Calculated properties

Calculations on Al2Sn4Sr3 (C2/m, No. 12) with DFT-r2SCAN yield a G-modulus of 24.4 GPa, a modulus of elasticity of 61.1 GPa, a Poisson's ratio ν of 0.25, a mass per unit volume of 4.91 g cm⁻³, a bulk modulus of 40.3 GPa and a universal anisotropy factor A_U of 0.91.
With DFT-r2SCAN, we obtain for AgIn3Sr3 (C2/m, No. 12) a G-modulus of 15.1 GPa, a modulus of elasticity of 39.2 GPa, a Poisson's ratio ν of 0.30, a mass per unit volume of 5.26 g cm⁻³, a bulk modulus of 31.8 GPa and a universal anisotropy factor A_U of 1.2.
Calculations on Al3Ge2Hf3Ir (P-62m, No. 189) with DFT-r2SCAN yield a G-modulus of 56.2 GPa, a modulus of elasticity of 149 GPa, a Poisson's ratio ν of 0.32, a mass per unit volume of 10.3 g cm⁻³, a bulk modulus of 139 GPa and a universal anisotropy factor A_U of 0.70.
With DFT-r2SCAN, we obtain for TiNiAg (I4mm) a G-modulus of 59.6 GPa, a modulus of elasticity of 158 GPa, a Poisson's ratio ν of 0.33, a mass per unit volume of 8.19 g cm⁻³, a bulk modulus of 150 GPa and a universal anisotropy factor A_U of 1.4.
With DFT-r2SCAN, we obtain for Ir3La2RhSi4 (P-4m2, No. 115) a G-modulus of 66.2 GPa, a modulus of elasticity of 176 GPa, a Poisson's ratio ν of 0.33, a mass per unit volume of 10.1 g cm⁻³, a bulk modulus of 170 GPa and a universal anisotropy factor A_U of 0.15.
Calculations on Na6Hf2O7 (P-1) with DFT-r2SCAN yield a G-modulus of 54.9 GPa, a modulus of elasticity of 136 GPa, a Poisson's ratio ν of 0.23, a mass per unit volume of 5.21 g cm⁻³, a bulk modulus of 84.0 GPa and a universal anisotropy factor A_U of 0.44.
Calculations on Ba2InSr (P4mm, No. 99) with DFT-r2SCAN yield a G-modulus of 9.9 GPa, a modulus of elasticity of 24.3 GPa, a Poisson's ratio ν of 0.22, a mass per unit volume of 3.97 g cm⁻³, a bulk modulus of 14.6 GPa and a universal anisotropy factor A_U of 0.02.
With DFT-r2SCAN, we obtain for Ca4Mg2Sr (Cmmm, No. 65) a G-modulus of 7.6 GPa, a modulus of elasticity of 20.1 GPa, a Poisson's ratio ν of 0.32, a mass per unit volume of 1.79 g cm⁻³, a bulk modulus of 18.3 GPa and a universal anisotropy factor A_U of 1.1.
With DFT-r2SCAN, we obtain for TaNbWMn (P4mm) a G-modulus of 87.4 GPa, a modulus of elasticity of 234 GPa, a Poisson's ratio ν of 0.34, a mass per unit volume of 13.6 g cm⁻³, a bulk modulus of 243 GPa and a universal anisotropy factor A_U of 0.33.
With DFT-r2SCAN, we obtain for Pt5AlSi (P4/mmm) a G-modulus of 92.6 GPa, a modulus of elasticity of 246 GPa, a Poisson's ratio ν of 0.33, a mass per unit volume of 16.2 g cm⁻³, a bulk modulus of 237 GPa and a universal anisotropy factor A_U of 0.43.
Calculations on BaPdBi (P63/mmc) with r2SCAN+rVV10 yield a G-modulus of 17.8 GPa, a modulus of elasticity of 47.9 GPa, a Poisson's ratio ν of 0.34, a mass per unit volume of 8.03 g cm⁻³, a bulk modulus of 48.0 GPa and a universal anisotropy factor A_U of 0.90.
Calculations on BaI2O6 (C2/c, No. 15) with DFT-r2SCAN yield a G-modulus of 16.6 GPa, a modulus of elasticity of 41.0 GPa, a Poisson's ratio ν of 0.23, a mass per unit volume of 4.81 g cm⁻³, a bulk modulus of 22.8 GPa and a universal anisotropy factor A_U of 2.5. In experiments on BaI2O6 (C2/c), the density is 5.23 g/cm³ (293 K).
Calculations on GePtSc2 (P21/m, No. 11) with DFT-r2SCAN yield a G-modulus of 55.9 GPa, a modulus of elasticity of 144 GPa, a Poisson's ratio ν of 0.29, a mass per unit volume of 7.78 g cm⁻³, a bulk modulus of 109 GPa and a universal anisotropy factor A_U of 0.80.
Calculations on CuMg2TeO6 (P1) with DFT-r2SCAN yield a G-modulus of 65.3 GPa, a modulus of elasticity of 170 GPa, a Poisson's ratio ν of 0.30, a mass per unit volume of 5.21 g cm⁻³, a bulk modulus of 130 GPa and a universal anisotropy factor A_U of 0.99.
Calculations on Hf3MgRu4 (P4/mmm, No. 123) with DFT-r2SCAN yield a G-modulus of 93.5 GPa, a modulus of elasticity of 239 GPa, a Poisson's ratio ν of 0.28, a mass per unit volume of 12.2 g cm⁻³, a bulk modulus of 178 GPa and a universal anisotropy factor A_U of 0.28.
With DFT-r2SCAN, we obtain for AgAsLa (P63/mmc, No. 194) a G-modulus of 39.1 GPa, a modulus of elasticity of 101 GPa, a Poisson's ratio ν of 0.29, a mass per unit volume of 7.44 g cm⁻³, a bulk modulus of 76.5 GPa and a universal anisotropy factor A_U of 0.29.
Calculations on CsYbP2O7 (P21/c) with DFT-r2SCAN yield a G-modulus of 27.7 GPa, a modulus of elasticity of 68.7 GPa, a Poisson's ratio ν of 0.24, a mass per unit volume of 4.41 g cm⁻³, a bulk modulus of 43.2 GPa and a universal anisotropy factor A_U of 0.97.
Calculations on Y3AgAu2In3 (P-62m) with DFT-r2SCAN yield a G-modulus of 37.6 GPa, a modulus of elasticity of 98.7 GPa, a Poisson's ratio ν of 0.31, a mass per unit volume of 8.99 g cm⁻³, a bulk modulus of 86.9 GPa and a universal anisotropy factor A_U of 2.8.
With r2SCAN+rVV10, we obtain for AuCuSb2Sr2 (P-6m2, No. 187) a G-modulus of 35.4 GPa, a modulus of elasticity of 87.7 GPa, a Poisson's ratio ν of 0.24, a mass per unit volume of 7.01 g cm⁻³, a bulk modulus of 52.0 GPa and a universal anisotropy factor A_U of 0.42.
With DFT-r2SCAN, we obtain for AsCZr2 (P63/mmc, No. 194) a G-modulus of 107 GPa, a modulus of elasticity of 266 GPa, a Poisson's ratio ν of 0.24, a mass per unit volume of 6.78 g cm⁻³, a bulk modulus of 169 GPa and a universal anisotropy factor A_U of 0.27.
With DFT-r2SCAN, we obtain for N2TeZr2 (P-3m1, No. 164) a G-modulus of 72.2 GPa, a modulus of elasticity of 185 GPa, a Poisson's ratio ν of 0.28, a mass per unit volume of 6.69 g cm⁻³, a bulk modulus of 140 GPa and a universal anisotropy factor A_U of 0.11.
Calculations on HfLa2O5 (Pnma, No. 62) with DFT-r2SCAN yield a G-modulus of 63.1 GPa, a modulus of elasticity of 166 GPa, a Poisson's ratio ν of 0.31, a mass per unit volume of 7.16 g cm⁻³, a bulk modulus of 144 GPa and a universal anisotropy factor A_U of 0.14.
Calculations on MnO5V2 (Cmcm, No. 63) with r2SCAN+U yield a G-modulus of 65.3 GPa, a modulus of elasticity of 173 GPa, a Poisson's ratio ν of 0.33, a mass per unit volume of 4.30 g cm⁻³, a bulk modulus of 165 GPa and a universal anisotropy factor A_U of 0.37.
With DFT-r2SCAN, we obtain for ScInF6 (R-3) a G-modulus of 22.7 GPa, a modulus of elasticity of 42.7 GPa, a Poisson's ratio ν of -0.06, a mass per unit volume of 3.72 g cm⁻³, a bulk modulus of 7.9 GPa and a universal anisotropy factor A_U of 6.1.